Q: What does HSE06 on r2SCAN+rVV10 geometries give for tetragonal HfO₂ in P42/nmc with Al at 6.25% of the cation sites, compensating O vacancies at 1.56% and non-compensating O vacancies at 1.56% of the O sites (no applied stress, one SQS realization with cell contents Hf₃₀Al₂O₆₂) (remark: the same calculation in r2SCAN+rVV10 missed its lab check; the tetragonal cell is distorted, and is tetragonal only on average)?
A: The energy relative to the polar Pca21 phase is 25.1 meV per formula unit.

Task: estimate the r2SCAN on r2SCAN+rVV10 geometries result for one H2 molecule in hydrogenated amorphous silicon carbide (a-SiC:H, 42 at.% H, Si₄₀C₄₄H₆₀ cell) (at one supercell's bottleneck, with a closest H–H contact of 1.68 Å and its centre 1.78 Å from the nearest atom of the empty host) (remark: not checked against measurements; the glass is a bond-switching model).
Answer: barrier to permeation (highest point of the easiest path through the glass, relative to the free gas) 0.53 eV and barrier to diffusion (highest point of the easiest path through the glass, relative to the lowest site) 0.52 eV

Q: What does r2SCAN+rVV10 give for polar orthorhombic ZrO₂ (space group Pca2₁) ((001) thin film, -3% biaxial misfit strain, collective polarization reversal passing through the tetragonal structure)?
A: The volume per cation site (at the transition state) is 32.58 Å³ and the calculated band gap (at the transition state) is 4.63 eV.

Q: What does ωB97X-D3(BJ) give for gaseous TaF5(OH2)⁻ (doublet, anion of: aquapentafluorotantalum)?
A: The shortest Ta-F distance (center to ligand) is 1.923 Å, the longest Ta-F distance (center to ligand) is 2.039 Å, the Ta-O distance is 2.377 Å, the smallest F-Ta-F angle is 85 degrees, the largest F-Ta-F angle is 173 degrees and the smallest F-Ta-O angle is 70 degrees.

Task: estimate the PBE0-D3(BJ)//ωB97X-D3(BJ) result for the entrance-channel complex of the gas-phase MoOF₄ + Si(CH₃)(OSiH₃)₃ → MoO(CH₃)F₃ + SiF(OSiH₃)₃ reaction (singlet; second reactant: a molecular model of a methyl; surface modeled: a low-k organosilicate) (remark: not checked against measurements).
Answer: enthalpy at 298 K relative to the separated reactants -51.6 kJ/mol

Q: What does transition-state theory on ωB97M-V//r2SCAN+rVV10 give for the ligand transfer F* + Si(CH3)4 → CH3* + SiF(CH3)3, which hands CH3 to a top In atom (originally bonded to 6 F) on (01-12) facet of InF₃ (simulation cell with a 1.17 nm² cross-section parallel to the surface) (remark: r2SCAN+rVV10 missed its lab check on barriers; a lower path may exist)?
A: The log10 of the rate constant of crossing the barrier in s⁻¹ (from the adsorbed state, 150 °C) is 2.1, the log10 of the rate constant of crossing the barrier in s⁻¹ (from the adsorbed state, 250 °C) is 4.1 and the log10 of the rate constant of crossing the barrier in s⁻¹ (from the adsorbed state, 350 °C) is 5.5.

Q: What does RPBE ΔSCF on r2SCAN+rVV10 geometries give for a surface Ru atom (bonded to H, 6 Al and 4 Ru; 0.1 Å above the adsorbate-free surface's top heavy atom; one of 2 alike) beside reacted BuSH (split into C4H9S (on Ru) and H (on Ru)) on clean RuAl(110) slab (surface concentration Γ = 1.00 nm⁻²) (remark: its lab check passed, but had no case like this; its calibration, in a metal, may not carry over; other products may be lower)?
A: The core-level Ru 3d5/2 binding energy (from the Fermi level, calibrated to one measured line) is 278.64 eV.

Task: estimate the PBEsol result for scandium-doped wurtzite AlN (33.3% of cation sites) with dopants only in alternate basal planes (Al₃₂Sc₁₆N₄₈ supercell, zero stress, monodomain).
Answer: elastic constant C11 295 GPa, elastic constant C12 135 GPa, elastic constant C13 130 GPa, elastic constant C33 214 GPa and elastic constant C44 85 GPa

Task: estimate the PBEsol + Boltzmann transport with electron-phonon scattering result for B2 ZrRu (remark: the same calculation in r2SCAN missed its lab check).
Answer: phonon-limited resistivity at 295 K 6.24 μΩ cm and electron mean free path at 295 K, as ρλ over the phonon-limited resistivity 25.5 nm

Task: estimate the LAK + Boltzmann transport with a constant relaxation time result for FeSi-type cobalt monosilicide (r2SCAN-relaxed structure) (remark: the same calculation in r2SCAN missed its lab check on Hall coefficients for a constant mean free path; may not be converged).
Answer: ordinary weak-field Hall coefficient at 295 K (negative if electron-like) -117 ×10⁻¹⁰ m³/C

Task: estimate the PBEsol result for the B_C–V_C center in 4H-silicon carbide (lowest-energy structure on the migration pathway) (remark: a rival form or path lies close; not checked against measurements).
Answer: lowest principal value of the elastic dipole (positive if it expands the crystal) (charge -1, Fermi level at the valence band top) -10.1 eV, middle principal value of the elastic dipole (positive if it expands the crystal) (charge -1, Fermi level at the valence band top) -0.3 eV and highest principal value of the elastic dipole (positive if it expands the crystal) (charge -1, Fermi level at the valence band top) 18.9 eV

Task: estimate the r2SCAN + Boltzmann transport with electron-phonon scattering result for RhGa3 [Cmcm] (axes a < c < b) (remark: this method missed its lab check on Hall coefficients for a constant mean free path).
Answer: ordinary weak-field Hall coefficient at 295 K (negative if electron-like) (field along a) 5.75 ×10⁻¹⁰ m³/C, ordinary weak-field Hall coefficient at 295 K (negative if electron-like) (field along b) 4.20 ×10⁻¹⁰ m³/C, ordinary weak-field Hall coefficient at 295 K (negative if electron-like) (field along c) 3.05 ×10⁻¹⁰ m³/C, ordinary weak-field Hall coefficient at 295 K (negative if electron-like) (averaged over directions) 4.33 ×10⁻¹⁰ m³/C and phonon-limited Hall mobility at 295 K (from the means over directions) 13 cm²/(V s)

Task: estimate the HSE06 result for O interstitial in a TiN(001)/monoclinic HfO₂(010)/TiN(001) stack containing 3.7 additional O per nm² (2.3 Å deep in the electrode from interface 1, areal density 9.4×10¹³ cm⁻²) (remark: one site in one model; the defect moves or rebonds away from this site).
Answer: Bader charge of the O atom -1.42 e

Task: estimate the scalar-relativistic r2SCAN result for the K + V system (two neutral atoms in free space) (lowest-lying electronic state obtained).
Answer: highest occupied orbital energy (0.5 Å apart) -6.29 eV, highest occupied orbital energy (0.6 Å apart) -7.01 eV, highest occupied orbital energy (0.7 Å apart) -6.21 eV, highest occupied orbital energy (0.8 Å apart) -4.76 eV, highest occupied orbital energy (0.9 Å apart) -4.28 eV and highest occupied orbital energy (1 Å apart) -3.92 eV

Task: estimate the rev-vdW-DF2 result for Nb(CH₃)Cl₂(ads) on NbSi₂(10-12) with Si termination (remark: this method missed its lab check; the surface itself rearranges).
Answer: formation energy (against Nb(s), CH4(g), HCl(g) and H2(g)) -2.87 eV

Task: estimate the HSE06 ΔSCF on r2SCAN+rVV10 geometries result for a C atom (bonded to 3 H and C; C-C 1.52 Å; one of 3 alike) of intact adsorbed W(NtBu)2(NMe2)2 on clean α-Al₂O₃(0001) surface (surface concentration Γ = 0.73 nm⁻²) (remark: not checked against measurements).
Answer: core-level C 1s binding-energy shift (relative to C bonded to 3 H and C in gaseous W(NtBu)2(NMe2)2) 0.32 eV